We ran MS1 on neutral Ga on the Al site (next to 3 P and 1 Sb) in Al₂Ga₃P₂Sb₃ (space group R3m) (supercell size: 30 atoms) and found that its electronic DOS in a window of about ±0.4 eV centered on the Fermi energy is 0.035 states/eV per atom.
When a neutral Ar interstitial in Zr2Ti2GeSi (space group P4mm) (24-atom cell) is calculated with r²SCAN, the electronic DOS in a window of about ±0.4 eV centered on the Fermi energy is 0.662 states/eV per atom.
When a Cl atom occupying a N lattice site (next to 3 Nb and 3 Ta) in CN₂Nb₂Ta (space group P6̄m2) (on 1 of 16 sublattice sites) is calculated with r²SCAN, the electronic DOS in a window of about ±0.4 eV centered on the Fermi energy is 0.295 states/eV per atom.
When a neutral Te-site vacancy (site 4 of 4) in MoTe₈TiW₂ (space group P6̄m2) (supercell size: 36 atoms) is calculated with rVV10, the electronic DOS in a window of about ±0.4 eV centered on the Fermi energy is 0.186 states/eV per atom.
We ran r²SCAN on a P atom occupying a C lattice site in BiC₂GeSc₄ (space group P6̄m2) (on 1 of 8 sublattice sites) (remark: doubtful: the cells may differ in a second way, such as a distortion that only some of them made, so their differences needn't come from the stated change) and found that its electronic DOS in a window of about ±0.4 eV centered on the Fermi energy is 0.297 states/eV per atom.
When a neutral Sc-site vacancy (6-fold site) in GeN₂Sc₃ (space group P6₃/mmc) (supercell size: 36 atoms) is calculated with HSE, the electronic DOS in a window of about ±0.4 eV centered on the Fermi energy is 0.145 states/eV per atom.
We ran GGA-PBEsol on a neutral Au-on-In antisite in Ti2Pd2Au2InAl (space group P-4m2) (32-atom cell) and found that its electronic DOS in a window of about ±0.4 eV centered on the Fermi energy is 0.633 states/eV per atom.
We ran GGA-PBEsol on a neutral Pt-site vacancy (next to 8 Pt and 4 Ru) in PdPt₆Ru (space group P4/mmm) (supercell size: 32 atoms) and found that its electronic DOS in a window of about ±0.4 eV centered on the Fermi energy is 1.299 states/eV per atom.
We ran GGA-PBEsol on CrGa₂Ti₂ (space group P4/mbm) and found that its electronic DOS in a window of about ±0.4 eV centered on the Fermi energy is 0.815 states/eV per atom, its spin polarisation in the vicinity of the Fermi level is -34.57 % and its maximum local spin moment is 1.630 μB.
We ran MS0 on MgHfZrIn (space group Pmmm) and found that its electronic DOS in a window of about ±0.4 eV centered on the Fermi energy is 0.779 states/eV per atom.
When N substituting for O (site 1 of 3) in Sr3V2O5H2 (space group Immm) (20% N) is calculated with r²SCAN (remark: not the ground state), the electronic DOS in a window of about ±0.4 eV centered on the Fermi energy is 0.147 states/eV per atom, the spin polarisation in the vicinity of the Fermi level is 98.41 %, the net spin magnetization integrated over the cell is 3 μB and the maximum local spin moment is 1.222 μB.
We ran HSE on a Pt atom occupying an Al lattice site (6-fold site) in δ-Al₃Ni₂ (space group P3̄m1) (on 1 of 18 sublattice sites) and found that its electronic DOS in a window of about ±0.4 eV centered on the Fermi energy is 0.288 states/eV per atom.
We ran HISS on a neutral In-site vacancy (site 5 of 6) in In₃NPSb (space group Cm) (supercell size: 36 atoms) and found that its electronic DOS in a window of about ±0.4 eV centered on the Fermi energy is 0.057 states/eV per atom.
When Mg₃Rh₂Sc₃ (space group P6̄2m) is calculated with r2SCAN-L, the electronic DOS in a window of about ±0.4 eV centered on the Fermi energy is 0.745 states/eV per atom.
We ran GGA-PBEsol on Sn substituting for In in Mg2TiRh4In (space group P4/mmm) (1 in 4) and found that its electronic DOS in a window of about ±0.4 eV centered on the Fermi energy is 0.261 states/eV per atom.
We ran BLYP on Zr3NbC2N2 (space group P-6m2) and found that its electronic DOS in a window of about ±0.4 eV centered on the Fermi energy is 0.318 states/eV per atom.
We ran WC on B₂Mn (space group P6/mmm) and found that its electronic DOS in a window of about ±0.4 eV centered on the Fermi energy is 0.266 states/eV per atom and its maximum local spin moment is 2.125 μB. As measured, it has an ordered moment of 2.6 μB (for Mn, 77 K).
We ran HSE on a neutral Sn vacancy (site 1 of 3) in LaTa6Sn6 (space group P6/mmm) (26-atom cell) and found that its electronic DOS in a window of about ±0.4 eV centered on the Fermi energy is 0.415 states/eV per atom.
We ran vdW-DF-cx on C₂N₄NbTi₅ (space group P3m1) and found that its electronic DOS in a window of about ±0.4 eV centered on the Fermi energy is 0.343 states/eV per atom.
When a neutral Pd-site vacancy (site 4 of 5) in CrPd₁₄Te (space group P4/mmm) (supercell size: 32 atoms) is calculated with r2SCAN+rVV10, the electronic DOS in a window of about ±0.4 eV centered on the Fermi energy is 1.117 states/eV per atom, the spin polarisation in the vicinity of the Fermi level is 21.63 % and the maximum local spin moment is 3.481 μB.
When MgRh₂ (space group P6₃/mmc) is calculated with r²SCAN, the electronic DOS in a window of about ±0.4 eV centered on the Fermi energy is 0.744 states/eV per atom.
We ran HSE on a Li atom occupying a Pd lattice site (site 1 of 3) in Ca₃La₃Pd₄ (space group C2) (on 1 of 12 sublattice sites) and found that its electronic DOS in a window of about ±0.4 eV centered on the Fermi energy is 0.633 states/eV per atom.
When SnSb3 (space group Pmm2) is calculated with HSE, the electronic DOS in a window of about ±0.4 eV centered on the Fermi energy is 0.369 states/eV per atom.
When a Nb atom occupying a Ni lattice site in gamma′-AlNi₃ (on 1 of 24 sublattice sites) is calculated with BLYP, the electronic DOS in a window of about ±0.4 eV centered on the Fermi energy is 0.845 states/eV per atom, the net spin magnetization integrated over the cell is 0.005 μB and the maximum local spin moment is 0.001 μB.